We ran HSE06 on Na₂Ba₄O₁₀ (C2/m) and found that its theoretical least direct gap is 4.03 eV and its theoretical band gap with spin-orbit coupling is 4.03 eV.
We ran r²SCAN on Cr₆C₅N (P6̄2m) and found that its formation energy is -0.1 eV per atom.
We ran a search for other structures (r²SCAN, from learned potentials' guesses) on Pt3GaSi5 (Imm2) and found that its height above the crystal of the lowest other structure that a search finds is 2 meV per atom.
When the (1 1 0) GeS₂ surface (Fdd2) is calculated with r²SCAN, the surface energy is 0.3 J/m².